Relaxed structures from a DFT study of S on Si's site next to Zn on Si's site in Si (Fd-3m)

They can include metastable forms and reference structures, such as a clean host or a free molecule. Learned potentials proposed many of the starting structures, and made any amorphous part.

A periodic cell (SSi254Zn, charge +1, net moment 1 μB), relaxed in HSE06:
256
Lattice="-10.8781 10.8781 10.8781 10.8781 -10.8781 10.8781 10.8781 10.8781 -10.8781" pbc="T T T"
Si 9.519 9.517 -9.515
Si 10.875 8.156 -8.156
Si 8.161 10.878 -8.156
Si 6.798 9.52 -6.799
Si 12.236 9.516 -6.795
Si 8.154 8.157 -5.441
Si 5.444 10.878 -5.434
Si 5.44 16.308 -5.437
Si 4.085 4.085 -4.076
Si 6.797 6.799 -4.08
Si 12.236 6.795 -4.078
Si 4.08 9.52 -4.078
Si 9.515 9.516 -4.082
Si 6.807 12.238 -4.071
Si 16.313 2.719 -2.719
Si 8.152 5.435 -2.723
Si 13.597 5.427 -2.726
Si 5.437 8.158 -2.721
Si 10.869 8.154 -2.723
Si 2.719 10.878 -2.719
Si 8.171 10.875 -2.707
Si 5.441 13.596 -2.717
Si 4.079 1.36 -1.355
Si 14.956 1.358 -1.359
Si 20.394 1.358 -1.355
Si 1.361 4.081 -1.355
Si 6.795 4.076 -1.362
Si 12.232 4.073 -1.364
Si 17.676 4.076 -1.36
Si 4.08 6.798 -1.36
Si 9.513 6.791 -1.363
Si 14.937 6.791 -1.359
Si 1.36 9.519 -1.359
Si 6.796 9.519 -1.36
Si 12.252 9.482 -1.356
Si 4.077 12.239 -1.36
Si 0 0 0.004
Si 16.319 0.001 -0.002
Si 2.719 2.719 0.004
Si 8.14 2.703 -0.002
Si 13.592 2.716 -0.002
Si 19.035 2.718 0.001
Si 0 5.441 0.001
Si 5.436 5.435 -0.001
Si 10.84 5.401 -0.005
Si 16.309 5.433 -0.009
Si 13.557 8.09 0.02
Si 2.718 8.156 -0.002
Si 8.151 8.151 -0.007
Si 10.898 10.837 0.012
Si 0.003 10.883 -0.002
Si 5.436 10.878 -0.001
Si 2.72 13.606 -0.006
Si 8.158 13.595 0.002
Si 0.016 16.335 -0.002
Si 12.204 6.747 1.337
Si 4.08 -1.361 1.364
Si 9.515 -1.358 1.359
Si 14.958 -1.358 1.357
Si 1.362 1.357 1.363
Si 6.789 1.351 1.363
Si 12.233 1.357 1.356
Si 17.679 1.358 1.361
Si -1.355 4.073 1.357
Si 4.08 4.078 1.363
Si 9.495 4.055 1.359
Si 14.957 4.073 1.356
Si 1.361 6.797 1.361
Si 6.795 6.797 1.359
Si -1.354 9.518 1.356
Si 4.077 9.517 1.357
Si 9.498 9.517 1.36
Si 1.362 12.242 1.356
Si 6.791 12.242 1.359
Si -1.336 14.98 1.359
Si 4.077 14.96 1.359
Si 1.367 17.686 1.363
Si 5.439 -2.72 2.724
Si 10.874 -2.715 2.721
Si 16.318 -2.716 2.717
Si 2.72 -0.001 2.724
Si 8.155 -0.002 2.722
Si 13.599 0.001 2.716
Si 0.003 2.716 2.723
Si 5.441 2.722 2.723
Si 10.872 2.713 2.718
Si 16.316 2.715 2.718
Si -2.713 5.432 2.717
Si 2.719 5.436 2.722
Si 8.166 5.447 2.716
Si 13.585 5.424 2.711
Si 0.003 8.159 2.718
Si 5.435 8.157 2.717
Si 10.888 8.162 2.681
Si -2.705 10.89 2.71
Si 2.718 10.877 2.716
Si 8.145 10.88 2.719
Si 0.006 13.603 2.718
Si 5.434 13.601 2.721
Si 2.721 16.32 2.722
Si 4.078 -4.077 4.084
Si 9.511 -4.071 4.082
Si 14.958 -4.072 4.079
Si 6.796 -1.359 4.084
Si 12.24 -1.358 4.076
Si -1.357 1.358 4.083
Si 4.081 1.361 4.083
Si 9.516 1.357 4.08
Si 14.96 1.357 4.081
Si 1.361 4.076 4.083
Si 6.805 4.087 4.081
Si 12.236 4.07 4.078
Si -1.359 6.799 4.074
Si 4.077 6.799 4.079
Si 9.531 6.814 4.084
Si 14.954 6.784 4.061
Si 1.362 9.515 4.081
Si 6.791 9.518 4.079
Si 12.194 9.532 4.111
Si -1.351 12.239 4.078
Si 4.076 12.235 4.076
Si 9.489 12.246 4.084
Si 1.362 14.959 4.08
Si 6.79 14.964 4.082
Si -1.368 17.67 4.081
Si 5.435 -5.434 5.447
Si 10.866 -5.424 5.449
Si 16.314 -5.436 5.435
Si 2.718 -2.719 5.445
Si 8.153 -2.716 5.447
Si 13.597 -2.715 5.439
Si 0.003 -0.002 5.446
Si 5.438 0.001 5.445
Si 10.882 0 5.435
Si -2.718 2.719 5.441
Si 2.721 2.715 5.446
Si 8.16 2.721 5.438
Si 13.598 2.714 5.439
Si 0 5.436 5.441
Si 5.44 5.443 5.437
Si 10.881 5.438 5.432
Si -2.711 8.157 5.441
Si 2.719 8.153 5.444
Si 8.155 8.161 5.436
Si 0.005 10.878 5.439
Si 5.434 10.878 5.439
Si -2.72 13.594 5.432
Si 2.719 13.594 5.435
Si 8.143 13.609 5.449
Si -0.002 16.315 5.438
Si 9.512 -6.793 6.804
Si 6.791 -4.072 6.811
Si 12.239 -4.072 6.801
Si 4.082 -1.363 6.806
Si 9.525 -1.358 6.794
Si 1.37 1.349 6.812
Si 6.802 1.361 6.8
Si 12.239 1.358 6.798
Si -1.358 4.077 6.801
Si 4.081 4.082 6.796
Si 9.519 4.082 6.797
Si 14.955 4.074 6.799
Si -4.081 6.8 6.792
Si 1.359 6.79 6.807
Si 6.798 6.8 6.798
Si 12.232 6.816 6.779
Si -6.8 9.519 6.813
Si -1.355 9.52 6.799
Si 4.077 9.517 6.8
Si 9.512 9.512 6.802
Si -4.097 12.243 6.778
Si 1.361 12.237 6.798
Si 6.791 12.236 6.801
Si -1.363 14.956 6.797
Si 4.077 14.95 6.794
Si 13.601 5.453 8.144
Si -2.734 10.874 8.144
Si 10.868 -8.149 8.17
Si 8.153 -5.434 8.164
Si 13.593 -5.438 8.159
Si 5.434 -2.715 8.18
Si 10.878 -2.716 8.159
Si 2.731 -0.012 8.18
Si 8.17 0 8.152
Si 0.006 2.713 8.162
Si 5.443 2.728 8.155
Si 10.883 2.724 8.155
Si -2.719 5.438 8.157
Si 2.722 5.426 8.171
Si 8.162 5.445 8.155
Si -5.435 8.153 8.162
Si 0.001 8.156 8.161
Si 5.439 8.16 8.157
Si 10.881 8.164 8.157
Si -8.161 10.88 8.168
Si 2.719 10.878 8.159
Si 8.157 10.882 8.159
Si -5.445 13.594 8.157
Si -0.005 13.592 8.155
Si 9.521 -4.079 9.518
Si 6.806 -1.34 9.519
Si 4.115 1.345 9.522
Si -1.341 1.362 9.538
Si 9.524 1.365 9.514
Si -4.079 4.08 9.517
Si 1.357 4.059 9.538
Si 6.806 4.084 9.515
Si 12.24 4.091 9.509
Si -6.799 6.799 9.519
Si -1.361 6.798 9.517
Si 4.078 6.801 9.518
Si 9.521 6.802 9.517
Si -9.519 9.518 9.523
Si -4.08 9.518 9.518
Si 1.358 9.52 9.518
Si 6.799 9.517 9.518
Si -1.372 12.235 9.509
Si 8.164 -2.712 10.869
Si 5.506 0.04 10.898
Si 2.76 2.699 10.89
Si 8.196 2.757 10.873
Si -5.438 5.438 10.879
Si 0.002 5.439 10.88
Si 5.446 5.446 10.871
Si -8.154 8.162 10.88
Si -2.719 8.157 10.879
Si 2.719 8.161 10.877
Si 8.162 8.161 10.877
Si -5.443 10.873 10.88
Si -0.008 10.877 10.872
Zn 4.094 -1.376 12.145
Si 6.807 -4.088 12.215
Si 6.85 1.393 12.215
Si -1.367 4.086 12.231
Si 4.08 4.099 12.238
Si -4.081 6.8 12.237
Si 1.355 6.806 12.237
Si 6.8 6.802 12.237
Si 1.321 1.398 12.251
Si 5.495 -2.776 13.633
Si -0.023 2.742 13.632
Si 5.435 2.709 13.559
Si -2.723 5.441 13.603
Si 8.15 5.43 13.594
Si 2.717 5.452 13.597
S 2.632 0.086 13.689
Si 6.813 -1.357 14.939
Si 6.798 -6.8 14.952
Si 4.065 1.402 14.989
Si 1.351 4.108 14.962
Si 6.783 4.066 14.962
Si 2.749 -2.704 16.298
Si -0.025 0.034 16.335
Si 5.423 -0.03 16.298
Si 2.684 2.743 16.335
Si 1.352 1.366 17.698

A periodic cell (SSi254Zn), relaxed in HSE06:
256
Lattice="-10.8781 10.8781 10.8781 10.8781 -10.8781 10.8781 10.8781 10.8781 -10.8781" pbc="T T T"
Si 9.518 9.518 -9.516
Si 8.158 10.88 -8.159
Si 12.237 9.514 -6.797
Si 8.146 8.157 -5.451
Si 5.443 10.88 -5.435
Si 5.438 16.294 -5.418
Si 4.085 4.082 -4.077
Si 6.797 6.797 -4.083
Si 12.235 6.794 -4.08
Si 4.08 9.521 -4.079
Si 9.505 9.514 -4.096
Si 6.808 12.237 -4.069
Si 4.083 14.941 -4.066
Si 16.315 2.727 -2.715
Si 8.155 5.436 -2.723
Si 13.603 5.436 -2.723
Si 5.438 8.157 -2.722
Si 10.856 8.159 -2.743
Si 2.717 10.878 -2.719
Si 8.172 10.873 -2.709
Si 5.44 13.586 -2.708
Si 4.079 1.361 -1.355
Si 14.956 1.363 -1.359
Si 20.392 1.362 -1.353
Si 1.358 4.084 -1.353
Si 6.797 4.076 -1.362
Si 12.235 4.079 -1.365
Si 4.08 6.798 -1.361
Si 9.519 6.792 -1.367
Si 14.928 6.808 -1.351
Si 6.799 9.517 -1.36
Si 12.236 9.478 -1.386
Si 4.077 12.232 -1.354
Si -0.001 0.001 0.003
Si 16.32 0.004 -0.003
Si 2.718 2.721 0.003
Si 8.146 2.708 -0.001
Si 13.597 2.724 0
Si 5.438 5.437 -0.001
Si 10.856 5.416 0
Si 2.716 8.156 -0.003
Si 8.156 8.151 -0.008
Si 13.56 8.157 -0.002
Si 10.902 10.834 0.002
Si 5.437 10.873 0.001
Si 2.718 13.602 -0.005
Si 8.159 13.593 0.002
Si 0.011 16.329 -0.001
Si 12.236 6.773 1.319
Si 4.082 -1.362 1.363
Si 9.518 -1.357 1.359
Si 14.96 -1.357 1.357
Si 1.364 1.356 1.363
Si 6.793 1.354 1.361
Si 12.237 1.362 1.355
Si 17.676 1.363 1.361
Si -1.355 4.075 1.364
Si 4.08 4.08 1.362
Si 9.505 4.063 1.355
Si 14.959 4.086 1.358
Si 1.356 6.799 1.361
Si 6.799 6.799 1.359
Si 4.076 9.516 1.357
Si 9.506 9.517 1.358
Si 1.357 12.239 1.355
Si 6.794 12.239 1.36
Si -1.344 14.971 1.355
Si 4.077 14.958 1.359
Si 1.365 17.683 1.361
Si 5.441 -2.722 2.723
Si 10.877 -2.716 2.721
Si 2.722 -0.003 2.723
Si 8.158 0 2.721
Si 13.601 0.003 2.716
Si 0.004 2.716 2.719
Si 5.443 2.724 2.721
Si 10.878 2.72 2.718
Si 16.317 2.724 2.72
Si -2.716 5.436 2.714
Si 2.717 5.44 2.719
Si 8.172 5.45 2.715
Si 13.601 5.449 2.716
Si -0.005 8.159 2.72
Si 5.437 8.16 2.715
Si 10.902 8.161 2.675
Si 2.716 10.875 2.716
Si 8.15 10.877 2.718
Si 0 13.597 2.718
Si 5.436 13.599 2.721
Si 2.72 16.318 2.721
Si -0.005 19.032 2.721
Si 4.078 -4.079 4.082
Si 9.513 -4.073 4.081
Si 14.957 -4.074 4.08
Si 6.798 -1.359 4.082
Si 12.242 -1.356 4.075
Si 17.671 -1.358 4.073
Si -1.357 1.358 4.08
Si 4.083 1.361 4.081
Si 9.521 1.361 4.078
Si 14.962 1.362 4.08
Si -4.075 4.079 4.082
Si 1.361 4.077 4.08
Si 6.808 4.09 4.078
Si 12.246 4.082 4.071
Si -1.359 6.794 4.082
Si 4.077 6.805 4.074
Si 9.54 6.818 4.08
Si -4.054 9.478 4.081
Si 1.357 9.514 4.08
Si 6.794 9.519 4.08
Si 12.211 9.529 4.106
Si -1.363 12.229 4.071
Si 4.076 12.234 4.075
Si 9.497 12.243 4.084
Si 1.359 14.955 4.078
Si -1.37 17.667 4.078
Si 5.437 -5.435 5.446
Si 10.869 -5.428 5.448
Si 2.719 -2.72 5.443
Si 8.154 -2.718 5.446
Si 13.596 -2.716 5.44
Si 0 -0.001 5.439
Si 5.439 0 5.443
Si 10.882 0 5.435
Si -2.717 2.717 5.441
Si 2.721 2.719 5.439
Si 8.161 2.722 5.437
Si 13.599 2.72 5.439
Si 0.002 5.436 5.441
Si 10.885 5.44 5.432
Si 5.44 5.451 5.427
Si 2.718 8.154 5.443
Si 8.159 8.161 5.434
Si 0 10.877 5.439
Si 5.436 10.88 5.44
Si -2.72 13.59 5.432
Si 2.72 13.594 5.435
Si -0.002 16.314 5.436
Si -2.696 8.159 5.461
Si 9.511 -6.791 6.806
Si 6.789 -4.07 6.811
Si 12.236 -4.072 6.803
Si 4.081 -1.362 6.805
Si 9.523 -1.355 6.794
Si 1.368 1.351 6.802
Si 6.803 1.362 6.798
Si 12.239 1.361 6.796
Si -1.356 4.076 6.802
Si 4.083 4.093 6.782
Si 9.522 4.083 6.795
Si -4.073 6.792 6.798
Si 1.361 6.789 6.809
Si 6.801 6.801 6.796
Si 12.237 6.818 6.777
Si -6.797 9.517 6.811
Si -1.344 9.514 6.812
Si 4.077 9.518 6.799
Si 9.515 9.513 6.801
Si -4.099 12.239 6.777
Si 1.359 12.236 6.796
Si 6.792 12.24 6.803
Si -1.364 14.954 6.795
Si 4.075 14.953 6.794
Si 5.438 2.741 8.135
Si 13.602 5.45 8.145
Si -2.73 10.873 8.145
Si 10.869 -8.149 8.169
Si 8.151 -5.432 8.166
Si 13.593 -5.439 8.158
Si 5.433 -2.713 8.181
Si 10.871 -2.718 8.163
Si 2.723 -0.004 8.168
Si 8.162 -0.005 8.155
Si 0.007 2.712 8.159
Si 10.88 2.722 8.156
Si -2.716 5.436 8.162
Si 2.724 5.425 8.169
Si 8.162 5.443 8.155
Si -5.431 8.151 8.161
Si 0.011 8.157 8.17
Si 5.44 8.159 8.156
Si 10.883 8.161 8.158
Si -8.158 10.877 8.167
Si 2.72 10.88 8.159
Si 8.159 10.883 8.158
Si -5.442 13.593 8.158
Si -0.002 13.595 8.156
Si 6.789 -6.787 9.528
Si 9.506 -4.07 9.528
Si 12.235 -1.359 9.519
Si 6.79 -1.33 9.527
Si -1.338 1.36 9.538
Si 4.12 1.362 9.493
Si 9.519 1.362 9.514
Si -4.077 4.076 9.52
Si 1.359 4.058 9.538
Si 6.805 4.079 9.512
Si 12.239 4.09 9.509
Si -6.798 6.799 9.518
Si -1.357 6.797 9.52
Si 4.08 6.799 9.518
Si 9.521 6.801 9.516
Si -9.519 9.519 9.523
Si -4.079 9.517 9.518
Si 1.365 9.52 9.524
Si 6.8 9.518 9.517
Si -1.37 12.237 9.509
Si 8.154 -8.151 10.88
Si 5.433 -5.417 10.884
Si 10.871 -5.435 10.88
Si 8.136 -2.713 10.884
Si 5.441 0.038 10.876
Si 10.874 0 10.878
Si 2.763 2.696 10.881
Si 8.182 2.741 10.879
Si -5.438 5.437 10.879
Si 0.005 5.438 10.881
Si 5.447 5.441 10.87
Si -8.154 8.16 10.88
Si -2.717 8.157 10.879
Si 2.724 8.161 10.88
Si 8.161 8.159 10.877
Si -5.441 10.873 10.88
Si -0.005 10.88 10.874
Zn 4.138 -1.419 12.179
Si 9.512 -1.362 12.236
Si 1.333 1.387 12.249
Si 6.824 1.362 12.197
Si -1.363 4.082 12.232
Si 4.081 4.091 12.236
Si -4.078 6.798 12.237
Si 1.359 6.804 12.238
Si 6.799 6.799 12.237
Si 6.79 -4.07 12.268
Si 5.441 -2.721 13.635
Si 8.149 -0.004 13.594
Si -0.015 2.735 13.625
Si 5.436 2.696 13.554
Si -2.72 5.439 13.602
Si 2.72 5.447 13.597
Si 8.148 5.425 13.593
Si 5.437 8.161 13.593
S 2.633 0.086 13.684
Si 4.12 -4.105 14.959
Si 4.068 1.387 14.984
Si -4.086 4.084 14.959
Si 1.355 4.101 14.962
Si 6.779 4.058 14.958
Si 2.764 -2.717 16.293
Si -0.015 0.028 16.332
Si 5.436 -0.044 16.293
Si -2.73 2.729 16.326
Si 2.692 2.735 16.332
Si 5.436 5.438 16.312
Si 1.355 1.365 17.698

A periodic cell (SSi254Zn, charge +1, net moment 1 μB), relaxed in DD-r2SCAN (8.5% exact exchange):
256
Lattice="-10.8755 10.8755 10.8755 10.8755 -10.8755 10.8755 10.8755 10.8755 -10.8755" pbc="T T T"
Si 9.516 9.515 -9.514
Si 10.872 8.154 -8.154
Si 8.158 10.875 -8.154
Si 6.797 9.517 -6.797
Si 12.234 9.514 -6.794
Si 10.873 5.436 -5.438
Si 8.153 8.155 -5.44
Si 5.442 10.876 -5.433
Si 5.439 16.305 -5.436
Si 4.084 4.083 -4.076
Si 6.795 6.797 -4.079
Si 12.234 6.794 -4.076
Si 4.079 9.518 -4.077
Si 9.513 9.514 -4.08
Si 6.805 12.236 -4.071
Si 16.31 2.719 -2.718
Si 8.15 5.434 -2.723
Si 13.594 5.428 -2.724
Si 5.436 8.156 -2.721
Si 10.868 8.152 -2.722
Si 2.718 10.876 -2.719
Si 8.169 10.872 -2.707
Si 5.439 13.593 -2.717
Si 4.078 1.36 -1.355
Si 14.953 1.359 -1.359
Si 20.39 1.358 -1.355
Si 1.361 4.08 -1.355
Si 6.794 4.075 -1.361
Si 12.23 4.073 -1.363
Si 17.671 4.076 -1.359
Si 4.079 6.796 -1.361
Si 9.511 6.79 -1.363
Si 14.933 6.793 -1.356
Si 1.36 9.517 -1.359
Si 6.794 9.517 -1.36
Si 12.249 9.482 -1.355
Si 4.075 12.236 -1.36
Si 0 0 0.003
Si 16.315 0.001 -0.002
Si 2.718 2.719 0.003
Si 8.14 2.704 -0.002
Si 13.59 2.716 -0.002
Si 19.03 2.718 0.001
Si 0 5.439 0.001
Si 5.435 5.434 -0.001
Si 10.84 5.402 -0.004
Si 16.306 5.434 -0.008
Si 8.15 8.149 -0.007
Si 13.56 8.099 0.024
Si 2.718 8.154 -0.002
Si 10.894 10.836 0.011
Si 0.003 10.88 -0.002
Si 5.434 10.876 -0.001
Si 2.719 13.602 -0.005
Si 8.155 13.592 0.002
Si 0.015 16.33 -0.002
Si 12.205 6.75 1.335
Si 4.079 -1.36 1.363
Si 9.512 -1.358 1.359
Si 14.955 -1.357 1.357
Si 1.361 1.357 1.362
Si 6.788 1.352 1.362
Si 12.23 1.357 1.356
Si 17.674 1.358 1.361
Si -1.355 4.074 1.356
Si 4.079 4.077 1.362
Si 9.495 4.056 1.358
Si 14.953 4.074 1.355
Si 1.361 6.795 1.361
Si 6.794 6.796 1.359
Si -1.355 9.516 1.355
Si 4.075 9.515 1.357
Si 9.497 9.515 1.36
Si 1.361 12.239 1.356
Si 6.789 12.239 1.358
Si -1.337 14.975 1.358
Si 4.076 14.957 1.359
Si 1.367 17.681 1.362
Si 5.438 -2.72 2.723
Si 10.872 -2.715 2.72
Si 16.314 -2.716 2.716
Si 2.72 -0.001 2.723
Si 8.153 -0.002 2.721
Si 13.595 0.001 2.716
Si 0.002 2.716 2.722
Si 5.44 2.722 2.721
Si 10.87 2.713 2.717
Si 16.312 2.715 2.717
Si -2.714 5.432 2.716
Si 2.719 5.436 2.721
Si 8.165 5.446 2.715
Si 13.584 5.425 2.711
Si 0.003 8.158 2.717
Si 5.434 8.156 2.716
Si 10.887 8.16 2.681
Si -2.707 10.886 2.711
Si 2.718 10.874 2.716
Si 8.143 10.877 2.718
Si 0.006 13.6 2.717
Si 5.433 13.598 2.72
Si 2.72 16.317 2.721
Si 4.077 -4.076 4.083
Si 9.509 -4.07 4.081
Si 14.954 -4.071 4.079
Si 6.795 -1.359 4.082
Si 12.237 -1.357 4.075
Si -1.357 1.358 4.082
Si 4.08 1.36 4.082
Si 9.514 1.357 4.079
Si 14.956 1.357 4.08
Si 1.36 4.075 4.081
Si 6.803 4.086 4.08
Si 12.233 4.07 4.076
Si -1.359 6.798 4.073
Si 4.076 6.797 4.078
Si 9.529 6.813 4.082
Si 14.954 6.786 4.058
Si 1.361 9.513 4.08
Si 6.789 9.516 4.078
Si 12.194 9.527 4.108
Si -1.352 12.236 4.076
Si 4.075 12.233 4.075
Si 9.488 12.242 4.083
Si 1.362 14.955 4.08
Si 6.789 14.96 4.081
Si -1.367 17.666 4.08
Si 5.434 -5.432 5.445
Si 10.864 -5.424 5.447
Si 16.31 -5.435 5.434
Si 2.718 -2.718 5.443
Si 8.151 -2.716 5.445
Si 13.594 -2.714 5.438
Si 0.003 -0.002 5.444
Si 5.437 0.001 5.443
Si 10.878 0 5.435
Si -2.717 2.718 5.439
Si 2.72 2.715 5.444
Si 8.158 2.721 5.437
Si 13.594 2.714 5.437
Si 0.001 5.435 5.439
Si 5.439 5.441 5.436
Si 10.879 5.437 5.431
Si -2.711 8.155 5.439
Si 2.718 8.151 5.443
Si 8.153 8.16 5.434
Si 0.004 10.875 5.437
Si 5.433 10.876 5.438
Si -2.719 13.591 5.431
Si 2.719 13.591 5.435
Si 8.142 13.605 5.447
Si 9.51 -6.791 6.802
Si 6.789 -4.071 6.809
Si 12.236 -4.072 6.799
Si 4.081 -1.363 6.804
Si 9.522 -1.357 6.793
Si 1.369 1.35 6.809
Si 6.8 1.36 6.799
Si 12.235 1.358 6.797
Si -1.359 4.077 6.799
Si 4.08 4.081 6.795
Si 9.517 4.081 6.795
Si 14.951 4.074 6.796
Si -4.08 6.798 6.79
Si 1.358 6.789 6.805
Si 6.797 6.799 6.796
Si 12.229 6.814 6.777
Si -6.799 9.517 6.81
Si -1.356 9.518 6.796
Si 4.076 9.515 6.798
Si 9.511 9.51 6.799
Si -4.096 12.24 6.777
Si 1.36 12.234 6.797
Si 6.79 12.234 6.799
Si 4.076 14.948 6.793
Si -1.363 14.952 6.795
Si 13.598 5.451 8.143
Si -2.733 10.871 8.143
Si 10.866 -8.148 8.167
Si 8.151 -5.433 8.162
Si 13.59 -5.437 8.156
Si 5.432 -2.714 8.178
Si 10.875 -2.716 8.158
Si 2.73 -0.011 8.178
Si 8.166 0 8.152
Si 0.006 2.712 8.16
Si 5.442 2.726 8.154
Si 10.88 2.723 8.153
Si -2.718 5.437 8.155
Si 2.722 5.425 8.168
Si 8.16 5.444 8.153
Si -5.433 8.152 8.159
Si 0.001 8.154 8.159
Si 5.438 8.158 8.155
Si 10.878 8.162 8.155
Si -8.159 10.877 8.165
Si 2.718 10.875 8.157
Si 8.155 10.88 8.156
Si -5.443 13.591 8.155
Si -0.005 13.589 8.153
Si 9.518 -4.077 9.516
Si 6.801 -1.339 9.52
Si 4.112 1.345 9.521
Si -1.342 1.362 9.535
Si 9.521 1.364 9.512
Si -4.079 4.079 9.515
Si 1.356 4.06 9.535
Si 6.804 4.083 9.513
Si 12.236 4.09 9.507
Si -6.797 6.798 9.516
Si -1.361 6.797 9.515
Si 4.077 6.799 9.516
Si 9.519 6.8 9.514
Si -9.517 9.516 9.521
Si -4.08 9.516 9.516
Si 1.357 9.518 9.516
Si 6.798 9.515 9.515
Si -1.372 12.233 9.507
Si 8.16 -2.712 10.868
Si 5.495 0.034 10.9
Si 2.758 2.7 10.887
Si 8.192 2.754 10.871
Si -5.437 5.437 10.876
Si 0.002 5.439 10.878
Si 5.445 5.444 10.869
Si -8.152 8.16 10.878
Si -2.719 8.156 10.876
Si 2.718 8.159 10.874
Si 8.16 8.159 10.874
Si -5.441 10.87 10.878
Si -0.008 10.875 10.87
Zn 4.103 -1.384 12.142
Si 6.8 -4.081 12.218
Si 1.322 1.397 12.246
Si 6.844 1.389 12.21
Si -1.366 4.084 12.228
Si 4.079 4.097 12.235
Si -4.08 6.798 12.235
Si 1.355 6.805 12.234
Si 6.798 6.8 12.234
Si 5.478 -2.76 13.619
Si -0.021 2.739 13.627
Si 5.434 2.707 13.556
Si -2.722 5.44 13.6
Si 8.148 5.429 13.59
Si 2.717 5.451 13.594
S 2.641 0.078 13.675
Si 6.796 -6.798 14.948
Si 6.808 -1.36 14.934
Si 4.067 1.4 14.983
Si 1.352 4.105 14.958
Si 6.781 4.065 14.958
Si 2.748 -2.705 16.294
Si -0.022 0.033 16.328
Si 5.423 -0.03 16.294
Si 2.686 2.74 16.328
Si 1.353 1.365 17.692
